Calculated properties

compound & system & method & remark & result \\
\hline
Ir(111), with a quarter layer of O in fcc hollows (2×2) & band of the rock of CH2 bonded to two C (mixed with the twist of CH2 bonded to C and Ir; bend of CH bonded to two C and Ru; the higher in wavenumber of 2 such; one mode per cell) at the reacting site after the step Ru(EtCp)2 → C14H17Ru* + H* (Ru(EtCp)2 dissociates at a C-H bond of an ethyl's CH3), 1.0 nm² cell & r2SCAN+rVV10 & such values missed their lab check in r2SCAN+rVV10; the product may have lower forms & harmonic wavenumber 857 cm-1; harmonic frequency with H replaced by D 657 cm-1 \\
wurtzite aluminium nitride & $\mathrm{B_{Al}}$–$\mathrm{N_{i}}$ complex, charge +1, Cs symmetry, local vibrational mode: the highest of 2, mainly a stretch of N-N & DFT-r2SCAN & the ground state's spin is unsure & harmonic wavenumber 1463 cm-1; harmonic vibrational frequency with the defect's ¹⁴N replaced by ¹⁵N 1438 cm-1; harmonic frequency with ¹⁵N substituted for ¹⁴N at an N site 1.28 Å from the defect N atom 1439 cm-1 \\
α-cristobalite SiO2(101) with 4.9 single silanols per nm² & band of the bend of OH bonded to Hf and Si (one mode per cell) at the reacting site after the step O-HfCl3* + O → O-HfOCl2* + Cl (earlier: HfCl4 binds at O-H and loses Cl as HCl), 1.6 nm² cell & DFT-PBEsol & such values missed their lab check in r2SCAN+rVV10; the product may have lower forms & harmonic wavenumber 1010 cm-1 \\
amorphous InGaZnO4 with 6.9 OH per nm² & band of the torsion of OH bonded to Ga (one mode per cell) at the reacting site before the step O-H* + WF6 → O-WF5* + HF, 1.2 nm² cell & DFT-PBEsol & such values missed their lab check in r2SCAN+rVV10; one small patch, and a learned potential made the glass & harmonic wavenumber 576 cm-1 \\